r²SCAN predicts that RhNbTaTi (F-43m, no. 216) has an electron occupation of the 3d subshell per titanium atom of 2.8, a band center ε_3d − EF of occupied Ti states of -1.60 eV, an electron occupation of the 5d subshell per tantalum atom of 3.9, a band center ε_5d − EF of occupied Ta states of -2.23 eV, an electron occupation of the 4d subshell per niobium atom of 4.6 and a band center ε_4d − EF of occupied Nb states of -1.60 eV. r²SCAN predicts that Ti2RhIr (Fm-3m) has an electron occupation of the 3d subshell per titanium atom of 2.8, a band center ε_3d − EF of occupied Ti states of -3.07 eV, an electron occupation of the 4d subshell per rhodium atom of 8.3, a band center ε_4d − EF of occupied Rh states of -3.54 eV, an electron occupation of the 5d subshell per iridium atom of 8.0 and a band center ε_5d − EF of occupied Ir states of -4.05 eV. r2SCAN+rVV10 gives ZnAgRbSe2 (Cmme, no. 67) an electron occupation of the 4p subshell per selenium atom of 5.1 and a barycentre of the filled part of the Se 4p band referenced to the valence band edge Ev of -2.30 eV. r²SCAN predicts that AmCuOTe (P4/nmm, no. 129) has an electron occupation of the 2p subshell per oxygen atom of 4.7, a band center ε_2p − EF of occupied O states of -4.25 eV, an electron occupation of the 5s subshell per tellurium atom of 1.7, a band center ε_5s − EF of occupied Te states of -11.80 eV, an electron occupation of the 5p subshell per tellurium atom of 4.6 and a band center ε_5p − EF of occupied Te states of -3.33 eV. r²SCAN gives Y10In3Sn3 (P-62m) an electron occupation of the 4d subshell per yttrium atom of 1.9, a band center ε_4d − EF of occupied Y states of -1.43 eV, an electron occupation of the 5s subshell per indium atom of 1.2, a band center ε_5s − EF of occupied In states of -5.43 eV, an electron occupation of the 5p subshell per indium atom of 2.6 and a band center ε_5p − EF of occupied In states of -1.32 eV. r²SCAN gives CsCl-type ZnLu an electron occupation of the 5d subshell per lutetium atom of 2.6, a band center ε_5d − EF of occupied Lu states of -2.10 eV, an electron occupation of the 4f subshell per lutetium atom of 14, a band center ε_4f − EF of occupied Lu states of -5.19 eV, an electron occupation of the 3d subshell per zinc atom of 9.9 and a band center ε_3d − EF of occupied Zn states of -7.33 eV. r2SCAN+rVV10 predicts that Tl2FrIF2 (P21/m, no. 11) has an electron occupation of the 2p subshell per fluorine atom of 5.7 and a barycentre of the filled part of the F 2p band referenced to the valence band edge Ev of -2.80 eV. r²SCAN predicts that Cu3MnLa2Ge4 (P-4m2, no. 115) has an electron occupation of the 5d subshell per lanthanum atom of 2.2, a band center ε_5d − EF of occupied La states of -2.76 eV, an electron occupation of the 4f subshell per lanthanum atom of 0.2, a band center ε_4f − EF of occupied La states of -1.85 eV, an electron occupation of the 3d subshell per manganese atom of 5.5 and a band center ε_3d − EF of occupied Mn states of -3.25 eV. r2SCAN+U+rVV10 gives AgFe2Cl6 (C2) an electron occupation of the 4d subshell per silver atom of 9.9, a barycentre of the filled part of the Ag 4d band referenced to the valence band edge Ev of -1.99 eV, an electron occupation of the 3d subshell per iron atom of 6.0, a barycentre of the filled part of the Fe 3d band referenced to the valence band edge Ev of -5.11 eV, an electron occupation of the 3p subshell per chlorine atom of 5.6 and a barycentre of the filled part of the Cl 3p band referenced to the valence band edge Ev of -3.08 eV. r²SCAN predicts that Ga2PtSrGe (Imm2, no. 44) has an electron occupation of the 4s subshell per germanium atom of 1.4, a band center ε_4s − EF of occupied Ge states of -8.99 eV, an electron occupation of the 4p subshell per germanium atom of 3.1 and a band center ε_4p − EF of occupied Ge states of -3.32 eV. r²SCAN predicts that Zn4CuZr5 (P4/mmm, no. 123) has an electron occupation of the 4d subshell per zirconium atom of 3.5, a band center ε_4d − EF of occupied Zr states of -1.69 eV, an electron occupation of the 3d subshell per copper atom of 9.6, a band center ε_3d − EF of occupied Cu states of -3.16 eV, an electron occupation of the 3d subshell per zinc atom of 9.9 and a band center ε_3d − EF of occupied Zn states of -7.25 eV. r2SCAN+rVV10 predicts that Ac3Na4SbS8 (R-3m, no. 166) has an electron occupation of the 3p subshell per sulfur atom of 4.8 and a barycentre of the filled part of the S 3p band referenced to the valence band edge Ev of -1.71 eV.